Calculated properties

HfO2:(Nb,N) in the polar Pca2₁ phase, 6.25% cation-site Nb and 3.12% anion-site N (zero stress, single Hf30Nb2O62N2 SQS cell, homogeneous polarization switching with polar and spacer layers interchanged) was studied in r2SCAN+rVV10, where its V_TS per cation equals 35.06 Å3 and its calculated band gap (at the transition state) equals 3.83 eV.
Within ωB97M-V//r2SCAN+rVV10, H2O adsorbed on a full inhibitor layer of acetic acid (bound by AcOH + NH2* → C2H3O2* + NH3; 4.3 per nm²) on amorphous Si3N4 with surface densities of 4.3 NH2 and 4.3 NH per nm² (lateral cell area: 1.16 nm²) (remark: r2SCAN+rVV10 missed its lab check on layers' densities and losses; one patch of a glass that a learned potential made; the slab has a lower form) is found to have an adsorption energy of the intact molecule, negative when bound of -0.61 eV.